Computed values

[HSE06] Co substituting for Mo at the MoSi2(110)/Si(111) interface, incorporated dose: 1.95x10^14 at/cm2 (remark: the contact is strongly strained; an idealized interface; the same calculation in r2SCAN failed its lab check): E(Mo site, 2nd MoSi2 atomic layer) − E(main interface site) = 0.00 eV
[r²SCAN] Pt substituting for Ti at the TiSi(010)/Si(110) interface, incorporated dose: 1.59x10^14 at/cm2 (remark: another sort of site lies lower; a nearly equal site gives another shift; the contact is strongly strained; an idealized interface; this method failed its lab check): relative energy when substituting for Si in the bulk-like region of Si (main interface site = 0) = 1.16 eV, site energy w.r.t. the main interface site (substitutional, 1st Si atomic layer) = -1.17 eV, E(Ti site, 2nd TiSi atomic layer) − E(main interface site) = 0.00 eV, ΔE vs. main interface site (Ti site, 3rd atomic layer of TiSi) = 0.69 eV, E(Ti site, bulk TiSi) − E(main interface site) = 0.91 eV
[r²SCAN] Te in place of Ge at the interface of NiGe(010) on Ge(001), 1.55×10¹⁴ per cm² (remark: a lone dopant may differ; an idealized interface; this method failed its lab check): relative energy when substituting for Ge in the bulk-like region of Ge (main interface site = 0) = 1.34 eV, ΔE (substituting for Ge in Ge atomic layer 7, with respect to the main interfacial site) = 1.32 eV, E_rel (substitutional, Ge atomic layer 3, main interface site = 0) = 0.53 eV, E_rel (substitutional, Ge atomic layer 2, main interface site = 0) = 0.00 eV, site energy w.r.t. the main interface site (substitutional, 1st Ge atomic layer) = 0.08 eV, E(Ge site, 2nd NiGe atomic layer) − E(main interface site) = 0.25 eV
[HSE06] substitutional Bi on the Ge/Si site at the CoSi2(001)/Si0.5Ge0.5(001) interface, incorporated dose: 1.62x10^14 at/cm2 (remark: the contact is strongly strained; a lone dopant may differ; an idealized interface; the same calculation in r2SCAN failed its lab check): E(Ge site, bulk Si0.5Ge0.5) − E(main interface site) = 0.80 eV, ΔE vs. main interface site (Si site, 3rd atomic layer of Si0.5Ge0.5) = 0.42 eV, ΔE vs. main interface site (Ge site, Si0.5Ge0.5 atomic layer 1) = 0.11 eV, ΔE vs. main interface site (Si site, CoSi2 atomic layer 1) = 0.00 eV, E(Si site, bulk CoSi2) − E(main interface site) = 1.58 eV
[r²SCAN] (111)-oriented TiSi contact on (001)-oriented silicon, with antimony substituted for silicon at the interface, incorporated dose: 1.12x10^14 at/cm2 (remark: an idealized interface; this method failed its lab check): relative energy when substituting for Si in the bulk-like region of Si (main interface site = 0) = 0.86 eV, ΔE (substituting for Si in Si atomic layer 7, with respect to the main interfacial site) = 0.71 eV, E_rel (substitutional, Si atomic layer 3, main interface site = 0) = 0.28 eV, E_rel (substitutional, Si atomic layer 2, main interface site = 0) = 0.06 eV, site energy w.r.t. the main interface site (substitutional, 1st Si atomic layer) = 0.00 eV, E(Si site, bulk TiSi) − E(main interface site) = 1.57 eV
[HSE06] Si0.5Ge0.5 on Ge(001) with a substitutional In impurity (Ge or Si site) at the interface, incorporated dose: 1.55x10^14 at/cm2 (remark: the alloy is an ordered stand-in): relative energy when substituting for Ge in the bulk-like region of Ge (main interface site = 0) = -0.02 eV, E_rel (substitutional, Ge atomic layer 3, main interface site = 0) = 0.00 eV, E_rel (substitutional, Ge atomic layer 2, main interface site = 0) = 0.01 eV, E(Si site, bulk Si0.5Ge0.5) − E(main interface site) = 0.22 eV
[HSE06] interfacial N occupying the Si site in the C54-TiSi2(010)/Si(001) contact, incorporated dose: 1.35x10^14 at/cm2 (remark: another sort of site lies lower; a nearly equal site gives another shift; the contact is strongly strained; an idealized interface; the same calculation in r2SCAN failed its lab check): relative energy when substituting for Si in the bulk-like region of Si (main interface site = 0) = 2.48 eV, E_rel (substitutional, Si atomic layer 3, main interface site = 0) = 0.77 eV, E_rel (substitutional, Si atomic layer 2, main interface site = 0) = 0.00 eV, interstitial site energy at the interface, referenced to the main interface site = -0.95 eV, relative energy of a dopant substituting for Si in the 2nd atomic layer of C54 TiSi2 (main interface site = 0) = 0.25 eV, relative substitution energy, Si site, C54-TiSi2 bulk, vs. main interface site = 2.96 eV
[r²SCAN] aluminum substitution for indium at the TiN(001)/InP(001) interface, incorporated dose: 1.43x10^14 at/cm2 (remark: an idealized interface; this method failed its lab check on Si and Ge): E(In site, bulk InP) − E(main interface site) = 0.20 eV, relative energy (In-site substitution in the 6th InP atomic layer vs. main interfacial site) = 0.20 eV, relative energy E_rel at the indium site in the 4th atomic plane of InP (main interface site as reference) = 0.00 eV, E(In site, 2nd InP atomic layer) − E(main interface site) = 0.35 eV
[r²SCAN] In0.25Ga0.75As/GaAs(001) heterojunction with an interfacial C_As defect, incorporated dose: 1.56x10^14 at/cm2: E(As site, bulk GaAs) − E(main interface site) = 0.10 eV, energy with respect to the principal interfacial site when replacing As in the eighth atomic plane of GaAs = 0.10 eV, relative energy E_rel at the arsenic site in the 4th atomic plane of GaAs (main interface site as reference) = 0.09 eV, E(As site, 2nd GaAs atomic layer) − E(main interface site) = 0.08 eV, ΔE vs. main interface site (As site, In0.25Ga0.75As atomic layer 1) = 0.00 eV, E(As site, bulk In0.25Ga0.75As) − E(main interface site) = -0.02 eV
[r²SCAN] phosphorus occupying Ge or Si lattice sites at the interface of germanium on (111)-oriented silicon, incorporated dose: 1.95x10^14 at/cm2: relative energy when substituting for Si in the bulk-like region of Si (main interface site = 0) = -0.02 eV, substitutional dopant energy in the sixth silicon atomic layer from the interface, referenced to the primary interface site = -0.02 eV, E_rel (substitutional, Si atomic layer 3, main interface site = 0) = 0.00 eV, E_rel (substitutional, Si atomic layer 2, main interface site = 0) = 0.04 eV, site energy w.r.t. the main interface site (substitutional, 1st Si atomic layer) = 0.14 eV, site energy w.r.t. the main interface site (substitutional, 1st Ge atomic layer) = 0.16 eV
[HSE06] NiSi0.5Ge0.5(10-1) contact on Si0.5Ge0.5(111) with P at the Ge or Si site of the interface, incorporated dose: 1.88x10^14 at/cm2 (remark: an idealized interface; the same calculation in r2SCAN failed its lab check): E(Ge site, bulk Si0.5Ge0.5) − E(main interface site) = 1.48 eV, ΔE vs. main interface site (Si site, 3rd atomic layer of Si0.5Ge0.5) = 1.25 eV, ΔE vs. main interface site (Ge site, NiSi0.5Ge0.5 atomic layer 1) = 0.00 eV, E(Ge site, bulk NiSi0.5Ge0.5) − E(main interface site) = 0.73 eV
[HSE06] interfacial Zr_Ni in NiSi(001)/Si(001), incorporated dose: 1.12x10^14 at/cm2 (remark: another sort of site lies lower; the contact is strongly strained; an idealized interface; the same calculation in r2SCAN failed its lab check): ΔE vs. main interface site (Ni site, 3rd atomic layer of NiSi) = 0.00 eV, E(Ni site, bulk NiSi) − E(main interface site) = 2.63 eV
[r²SCAN] carbon replacing silicon at the interface between Pt2Si(001) and Si(001), incorporated dose: 1.69x10^14 at/cm2 (remark: another sort of site lies lower; the contact is strongly strained; a lone dopant may differ; an idealized interface; this method failed its lab check): E(Si site, bulk Pt2Si) − E(main interface site) = 3.88 eV
[r²SCAN] Cu interstitial at the interface between Ge and the Si(001) substrate, incorporated dose: 1.69x10^14 at/cm2 (remark: another sort of site lies lower): energy of an interstitial in Si away from the interface, relative to the main interface site = -0.03 eV, interstitial site energy at the interface, referenced to the main interface site = 0.00 eV, E_rel (substitutional, Ge atomic layer 2, main interface site = 0) = -0.39 eV, energy of an interstitial in Ge away from the interface, relative to the main interface site = 0.54 eV, relative energy when substituting for Ge in the bulk-like region of Ge (main interface site = 0) = -0.54 eV
[HSE06] N-doped CoSi2/Si(001) interface, 7-fold model (N on Si site), incorporated dose: 1.69x10^14 at/cm2 (remark: another sort of site lies lower; the contact is strongly strained; a lone dopant may differ; an idealized interface; the same calculation in r2SCAN failed its lab check): E_rel (substitutional, Si atomic layer 3, main interface site = 0) = 0.00 eV, site energy w.r.t. the main interface site (substitutional, 1st Si atomic layer) = -0.01 eV, E(X_Co, interface) − E(X, main interface site) = -1.97 eV, E(Si site, bulk CoSi2) − E(main interface site) = 2.93 eV
[HSE06] substitutional Ge at the SiO2/Si(110) interface, Si site, graded interface model, incorporated dose: 1.59x10^14 at/cm2 (remark: energies inside the oxide are probably several eV too high; an idealized interface; this method failed its lab check): relative energy when substituting for Si in the bulk-like region of Si (main interface site = 0) = 0.11 eV, E_rel (substitutional, Si atomic layer 2, main interface site = 0) = 0.00 eV, E(Si site, bulk SiO2) − E(main interface site) = 3.87 eV
[r²SCAN] Zn_Ga substitutional defect at the interface between Au(001) and GaAs(001), incorporated dose: 1.56x10^14 at/cm2 (remark: an idealized interface; this method failed its lab check on Si and Ge): E(Ga site, bulk GaAs) − E(main interface site) = 0.68 eV, energy at the Ga site in the seventh atomic layer of GaAs relative to the main interface site = 0.57 eV, ΔE vs. main interface site (Ga site, 3rd atomic layer of GaAs) = 0.29 eV, ΔE vs. main interface site (Ga site, GaAs atomic layer 1) = 0.00 eV
[r²SCAN] fluorine on an interstitial interface site of a PtSi(110) film on Si0.5Ge0.5(111), incorporated dose: 1.25x10^14 at/cm2 (remark: another sort of site lies lower; a lone dopant may differ; an idealized interface; this method failed its lab check): energy of an interstitial in bulk Si0.5Ge0.5 relative to the main interface site = 1.38 eV, interstitial site energy at the interface, referenced to the main interface site = 0.00 eV, ΔE vs. main interface site (Si site, 3rd atomic layer of PtSi) = 0.04 eV, E(Pt site, bulk PtSi) − E(main interface site) = 1.44 eV, energy of an interstitial in bulk PtSi relative to the main interface site = 2.45 eV
[r²SCAN] Pt substituting for Ti at the C49-TiSi2(021)/Si(110) interface, incorporated dose: 1.19x10^14 at/cm2 (remark: another sort of site lies lower; a nearly equal site gives another shift; the contact is strongly strained; an idealized interface; this method failed its lab check): relative energy when substituting for Si in the bulk-like region of Si (main interface site = 0) = 1.32 eV, site energy w.r.t. the main interface site (substitutional, 1st Si atomic layer) = -0.50 eV, interstitial site energy at the interface, referenced to the main interface site = -0.47 eV, E(Ti site, 3rd atomic layer of C49-TiSi2) − E(main interface site) = 0.00 eV, relative substitution energy, Ti site, C49-TiSi2 bulk, vs. main interface site = 1.84 eV, relative substitution energy, Si site, C49-TiSi2 bulk, vs. main interface site = 0.11 eV
[r²SCAN] Pd in place of Ni at the interface of NiSi(101) on Si(111), 1.95×10¹⁴ per cm² (remark: a nearly equal site gives another shift; an idealized interface; this method failed its lab check): energy of an interstitial in Si away from the interface, relative to the main interface site = 1.73 eV, interstitial site energy at the interface, referenced to the main interface site = -0.03 eV, E(Ni site, 2nd NiSi atomic layer) − E(main interface site) = 0.00 eV, E(Ni site, bulk NiSi) − E(main interface site) = 0.17 eV
[r²SCAN] Ni in place of Ti at the interface of Ti3SiC2(0001) on 4H-SiC(0001), 3.05×10¹⁴ per cm² (remark: an idealized interface; this method failed its lab check on Si and Ge): ΔE vs. main interface site (Ti site, Ti3SiC2 atomic layer 1) = 0.00 eV, E(Ti site, bulk Ti3SiC2) − E(main interface site) = -0.19 eV
[r²SCAN] substitutional La on the Ti site at the Ti3SiC2(0001)/4H-SiC(0001) interface, incorporated dose: 3.05x10^14 at/cm2 (remark: a lone dopant may differ; an idealized interface; this method failed its lab check on Si and Ge): ΔE vs. main interface site (Ti site, Ti3SiC2 atomic layer 1) = 0.00 eV, E(Ti site, bulk Ti3SiC2) − E(main interface site) = -0.53 eV
[HSE06] Cl as an interstitial at the interface of PtSi(110) on Si(111), 1.3×10¹⁴ per cm² (remark: another sort of site lies lower; a lone dopant may differ; an idealized interface; the same calculation in r2SCAN failed its lab check): energy of an interstitial in Si away from the interface, relative to the main interface site = 2.58 eV, interstitial site energy at the interface, referenced to the main interface site = 0.00 eV, ΔE vs. main interface site (Si site, PtSi atomic layer 1) = -0.20 eV, energy of an interstitial in bulk PtSi relative to the main interface site = 5.50 eV
[HSE06] Mg_Ga at the HfN(111)/GaN(0001) interface, incorporated dose: 2.85x10^14 at/cm2 (remark: another sort of site lies lower; a lone dopant may differ; an idealized interface; the same calculation in r2SCAN failed its lab check on Si and Ge): E(Ga site, bulk GaN) − E(main interface site) = 1.60 eV, ΔE vs. main interface site (Ga site, 3rd atomic layer of GaN) = 0.61 eV, ΔE vs. main interface site (Ga site, GaN atomic layer 1) = 0.00 eV, E(Hf site, 2nd HfN atomic layer) − E(main interface site) = -0.85 eV